DFT results

Crystal, System, Method, Remark, Result
hydroxylated (-111) facet of m-HfO2 bearing 2.3 terminal and 2.3 bridging OH groups plus 2.3 adsorbed H2O per nm², "surface Hf atom (bonded to 6 O, and to N of the adsorbate; 1.9 Å below the adsorbate-free surface's top heavy atom) beside the adsorbed product of the step O-H* + Zr(NMe2)4 → O-Zr(NMe2)3* + HNMe2, surface coverage 0.76 nm⁻²", r²SCAN ΔSCF on r²SCAN+rVV10 geometries, "its lab check passed, but had no case like this; its calibration, in a metal, may not carry over; the product may have lower forms; less sure for a transition metal in a compound", "Hf 4f7/2 core-level binding energy (CLBE, from the surface's pre-adsorption vacuum level, aligned to one measured peak) 21.12 eV"
model 2 of the amorphous SiO2/amorphous InGaZnO4 heterostructure, In atom (bonded to 4 O at 2.12 to 2.41 Å; 3.2 Å from the defect's centre; 1.1 Å into the amorphous InGaZnO4 from the interface) at an O vacancy with 2 N in place of 2 O beside it (charge +5; spin moment 1 μB; 4.0 Å into the amorphous InGaZnO4 from the interface) in a stack, HSE06 hybrid DFT, one small model of the interface; includes a wider rearrangement of the stack; an unsure alignment; atoms move off their sites; the defect has rebonded away from its first site, "indium partial atomic charge (IAO scheme, ground state) 0.96 e"